Simulation summary

According to r2SCAN+rVV10, Be2SiC2 in P-4m2 has an E_form of -0.1 eV per atom.
At the r²SCAN level, HfTi3N5 in Cmcm shows an E_form of -1.8 eV per atom.
At the r²SCAN level, LiCu2AlS4 in I-4 shows an E_form of -0.8 eV per atom.
At the r²SCAN level, RaBr2 in Fm-3m shows an E_form of -2.5 eV per atom.